When rhombohedral Sc₄Sb₃AsO₁₂ (R3m) is calculated with HSE, the mixing enthalpy with respect to R3m ScAsO₃ and R3m ScSbO₃ is 2.179 meV per atom.